Computed values

Q: What does rev-vdW-DF2 give for Ca2Ga2SeS4 (P-3m1)?
A: The volume is 23.4 Å³ per atom.